DFT results

Crystal & Space group & Case & Method & Result \\
\hline
YZrSnC & P$\bar{6}$m2 & at the lattice parameters of ScZrSnC & r2SCAN+SOC & theoretical band gap 0.00 eV \\
In3AlN3Sb & Cm & - & LDA & volume 17.2 Å³/atom \\
Mg$_2$SSe & R$\bar{3}$m & (0001) in-plane biaxial strain of -0.5% & r²SCAN & energy relative to the unstrained cell 0.520 meV/atom; mean in-plane stress, positive in tension -0.836 GPa \\
La2S2Se & Immm & - & r²SCAN & volume 33.3 Å³/atom \\
TaNbCN & Pmn2$_1$ & - & PBEsol & theoretical band gap 0.00 eV \\
HfSn3O8 & I-42m & - & HSE06 & volume 11.3 Å³/atom \\
Ga$_2$Se$_2$Te & I4$_1$md & (110) in-plane biaxial strain of -3% & PBEsol & lowest optical phonon at the zone centre (negative if imaginary) 38.46 cm⁻¹ \\
Nb$_2$V$_3$Fe & R$\bar{3}$m & (0001) in-plane biaxial strain of +1.5% & PBEsol & density of states within about 0.2 eV of the Fermi level 0.913 states/eV per atom; energy relative to the unstrained cell 4.919 meV/atom; mean in-plane stress, positive in tension 3.743 GPa \\